1. Hf2NbTl in P4/mmm, No. 123: r2SCAN ρ 12.87 g/cm3, formation energy ΔE_cp relative to the most competing phases -23 meV/atom, cohesive energy (E_coh) 5.36 eV per atom, D(E_F) 0.80 per eV per atom